Calculated properties

| Compound | Space group | System | Method | E_vac − EF [eV] |
|---|---|---|---|---|
| ZrAlSi | Cmcm | (151) surface | r²SCAN | 3.84 |
| Fe5Co4Si (131) surface | Cmmm | - | r²SCAN | 4.30 |
| LaMgGe (103) surface | P4/nmm | - | r²SCAN | 2.73 |
| ScZr2C2N (150) surface | Immm | - | r²SCAN | 3.42 |
| HfPd (110) surface | Cmcm | - | r²SCAN | 4.30 |
| BaPtAu4 (11-20) surface | P-6m2 | - | r²SCAN | 4.11 |
| KRh3O6 | Cmcm | (001) surface | r²SCAN | 2.90 |
| Co3Ni2BeGe3 (10-10) surface | P63/mmc | - | r²SCAN | 4.59 |
| LaFe3Pt2 (11-21) surface | P6/mmm | - | r²SCAN | 3.67 |
| Sc3GeSe2 | Immm | (001) surface | r²SCAN | 2.94 |
| LaY2B6 (20-25) surface | R-3m | - | r²SCAN | 2.58 |
| trinickel boride (301) surface | Pnma | spin-restricted | r²SCAN | 5.00 |
| Ti2CoAl3 (112) surface | P-4m2 | - | r²SCAN | 4.27 |
| LaTiGe3 | P63/mmc | (10-12) surface | r²SCAN | 3.91 |
| LuB2C2 (111) surface | P4/mbm | - | r²SCAN | 3.75 |
| Ca2Hf9P12 (101) surface | C2/m | - | r²SCAN | 4.02 |
| TmPtAs | P-6m2 | (11-22) surface | r²SCAN | 4.10 |
| VRe2 (102) surface | I4/mmm | - | r²SCAN | 4.34 |
| Ba5Zr4O12 (001) surface | I4/mmm | - | r²SCAN | 1.84 |
| La2Th (130) surface | Immm | - | r2SCAN+rVV10 | 2.97 |
| PaTc3B2 (11-21) surface | P6/mmm | - | r²SCAN | 4.07 |
| Zr8C7Te2 (0001) surface | P-3m1 | - | r²SCAN | 4.44 |
| SrIrZn (112) surface | Cmcm | - | r²SCAN | 2.64 |
| Ni2ZnGe3 | Pn-3m | (211) surface, no spin | r²SCAN | 4.70 |
| LaCo2Al9 (20-21) surface | P6/mmm | spin-restricted | PBEsol | 4.29 |
| YGe3 | Cmcm | (041) surface | LDA | 4.45 |
| Sc4WRu5 | P4/m | (132) surface | r²SCAN | 3.62 |
| MgNi2Si2 (105) surface | I4/mmm | spin-restricted | r²SCAN | 4.18 |
| Ag3Zn4 | P63/m | (11-20) surface | r²SCAN | 4.37 |
| VNiB3 | I41/amd | (001) surface, no spin | r²SCAN | 5.12 |
| CaMgCu2Al2 (221) surface | Cmmm | - | PBEsol | 3.74 |
| Ca3InO | Pm-3m | (110) surface | r²SCAN | 2.48 |